{"formula": "gas-phase dissociative ionization e⁻ + phenol → Ph + OH⁺ + 2 e⁻", "xc": "r2SCAN-D4//ωB97X-D3(BJ)", "thermochemical threshold energy at 0 K [eV]": 17.53}
{"formula": "dissociative electron attachment to gas-phase IrO(OH)2 forming OH⁻ and IrO(OH)", "xc": "B2GP-PLYP-D3(BJ)//ωB97X-D3(BJ)", "remark": "not checked against measurements", "thermochemical threshold energy at 0 K [eV]": 1.09}